When a sheet of Ge2Si3C5 in Imm2 (1 layer) is calculated with r2SCAN (remark: doubtful), the electron work function is 4.7 eV.